First-principles data

GaNb (No. 63) by HSEsol -> v$_{t}$ (polycrystal) 3.124 km/s, Debye temperature Θ$_{D}$ from the average sound velocity 412.3 K